Computed values

We ran r2SCAN+rVV10 on one Zr adatom on free-standing monolayer 1H-MoS₂ with a 21.8° pentagon-heptagon tilt boundary containing Mo-Mo bonds (at the site where it adsorbs) (remark: this method missed its lab check) and found that its atom–sheet distance, measured from the sheet's mid-plane is 1.99 Å.
When an O atom (bonded to 3 Ga and 1 Zn; 3.37 Å from the defect) at interstitial H (charge -1; as a hydroxyl; nearest metals Zn at 2.2 Å, Ga at 2.6 Å, Ga at 2.7 Å, Ga at 2.8 Å and Ga at 2.9 Å) in amorphous Ga-Zn mixed oxide with a molar Ga-to-Zn ratio of 5:1 is calculated with r²SCAN (remark: not checked against measurements; a learned potential made the glass; metals trap two of the electrons; includes a lasting rearrangement of the glass; without the cell's charged background, about 0.2 eV higher per unit of positive charge; with the core hole its sign may differ), the O 1s BE shift (initial state only) vs. mean O BE of the defect-free film is 0.04 eV and the defect-induced initial-state shift in the O 1s binding energy of the same atom is 0.10 eV.
We ran DD-r2SCAN on interstitial W in monoclinic HfO2 (P21/c) (net spin 1 μB at charge +3 and 0 μB at charge +2) (remark: such values missed their lab check) and found that its vertical photoluminescence energy for electron capture at charge +3 is 2.02 eV and its vertical absorption energy for exciting an electron from the defect at charge +2 to the conduction band is 3.80 eV.
When C on O's site with added F near the interface of amorphous SiO2 on amorphous InGaZnO4 (1.7 Å into the amorphous InGaZnO4 from interface 1) is calculated with HSE (remark: one site in one model; the passivant doesn't stay bonded at the defect), the total spin moment in charge state 0 is 1 μ_B and the maximum Hirshfeld spin moment on a single atom (C), charge state 0 is 0.62 μ_B.
We ran r²SCAN on crystalline germanium (Fd-3m) with 3.4×10²⁰ cm⁻³ of cadmium impurities occupying 0.781% of the lattice sites (periodic dopants in the neutral charge state, undoped r2SCAN lattice vectors, spin-orbit effects omitted, bottom of the conduction band taken at L) (remark: the same calculation in HSE06 missed its lab check) and found that its Burstein–Moss shift of the undoped host at the same hole concentration in the rigid-band approximation is 0.637 eV, its rigid-band optical mass of the undoped host at the same hole density is 0.287 m₀ and its ħω_p (unscreened, undoped host in the RBA, equal hole density) is 1.81 eV.
We ran LAK on r2SCAN geometries on an In atom (bonded to 5 O; to 6 O without the defect; 2.81 Å from the defect) at an O vacancy with one H 2.6 Å away (charge -1; as H on metal; the missing O was bonded to 1 In, 1 Ga and 1 Zn; the metals nearest to the vacant site are In at 1.5 Å, Ga at 1.6 Å, Ga at 2.6 Å, Ga at 3.5 Å and Ga at 3.6 Å) in am-InGaZnO₄ (remark: such values missed their lab check, which had only other elements; a learned potential made the glass; the structure isn't a minimum in HSE06; metals trap two of the electrons, and in HSE06 such forms are almost never as stable as charge +1) and found that its ¹¹⁵In nuclear quadrupole coupling constant (C_Q) is 309 MHz.
When a C atom (bonded to 3 H and Al; one of 2 alike) of intact adsorbed AlMe2(OiPr) on α-cristobalite SiO2(101) with 4.9 F per nm² (coverage 0.61 per nm²) is calculated with r2SCAN+rVV10, the length of the C–H bond is 1.09 Å, the length of the C–Al bond is 1.95 Å and the height z (z = 0 at the top heavy atom of the adsorbate-free surface) is 1.0 Å.
We ran rev-vdW-DF2 on the band of the Ge-H stretch of GeH bonded to Ge and two Si (one mode per cell) at the reacting site before the step CH3* + H* → CH4(g) (at two bonded surface atoms (Ge-CH3 and Ge-H)) on otherwise hydrogen-terminated Si(110) surface (cell area 1.3 nm²) (remark: not checked against measurements) and found that its infrared intensity per cell for polarization perpendicular to the surface is 15 km/mol.
We ran HSE on the near-interfacial N_Ge defect with H incorporated in GeO₂-on-Ge(001) (at a depth of 4.0 Å in the Ge from interface 1) (remark: one site in one model; a metastable level; this method missed its lab check) and found that its trap energy ET − EV for the 0/-1 transition, referenced to the Ge valence band is 0.62 eV and its trap energy ET − EV for the -1/-2 transition, referenced to the Ge valence band is 0.49 eV.
We ran optB88-vdW//rev-vdW-DF2 on the reaction CHCHCHCHCHC* → CCHCHCHCHC* + H* on Al/Ru-terminated RuAl(110) (remark: the same calculation in rev-vdW-DF2 missed its lab check) and found that its reaction barrier measured from the adsorbed reactant is 0.51 eV.
When a Ga atom (bonded to 4 O; 3.62 Å from the defect) at an O vacancy holding one H (charge +1; as H on metal; the missing O was bonded to 2 Ga and 1 Zn; nearest metals Ga at 1.6 Å, Zn at 2.4 Å, Ga at 2.4 Å, Ga at 3.1 Å and Ga at 3.1 Å) in amorphous Ga-Zn mixed oxide with a molar Ga-to-Zn ratio of 2:1 is calculated with r²SCAN (remark: not checked against measurements; a learned potential made the glass; without the cell's charged background, about 0.2 eV higher per unit of positive charge; with the core hole its sign may differ), the Ga 1s BE shift (initial state only) vs. mean Ga BE of the defect-free film is -0.38 eV and the defect-induced initial-state shift in the Ga 1s binding energy of the same atom is 0.12 eV.
We ran r²SCAN on P_Si near the Si₄O₅N₂/Si(001) interface (at a depth of 1.0 Å in the Si from interface 1) (remark: one site in one model; one charge is only metastable; the same calculation in HSE06 missed its lab check) and found that its trap energy ET − EV for the +1/0 transition, referenced to the Si valence band is 0.84 eV, its trap energy ET − EV for the +1/-1 transition, referenced to the Si valence band is 0.84 eV and its trap energy ET − EV for the 0/-1 transition, referenced to the Si valence band is 0.83 eV.